electron-induced heterolytic cleavage SiF4 → SiF3⁺ + F⁻ in the gas phase
functional: ωB97M-V//ωB97X-D3(BJ)
remark: not checked against measurements
thermochemical threshold energy at 0 K: 12.69 eV

gaseous GaMe2(OH), name: hydroxodimethylgallium
functional: CCSD(T)//ωB97X-D3(BJ)
remark: not checked against measurements
vertical ionization energy: 10.09 eV
adiabatic ionization energy: 9.22 eV

(211) Al3Ti surface [I4/mmm], outer planes as cut: Al/Al/Al/Ti at depths of 0.0/0.4/0.8/1.3 Å, axes: 3.8 × 3.8 × 8.6 Å
functional: r2SCAN+rVV10//rev-vdW-DF2
remark: not checked against measurements
work function: 4.3 eV

chlorine-covered silicon (001) 2×1 surface, reaction P(SiH3)3(g) + Cl* → P(SiH3)2* + SiH3Cl(g) (exchange with a surface group; the two bonds swap partners) at a surface Ge atom next to Si, slab model with a 2.36 nm² lateral cell
functional: ωB97M-V//r2SCAN+rVV10 with a CCSD(T) cluster correction
remark: not checked against measurements
adsorption energy before reaction (negative if bound): -0.39 eV
reaction energy (from the separated reactants to the separated products): -0.48 eV
reaction energy (from the separated reactants to the adsorbed products, before desorption): -0.34 eV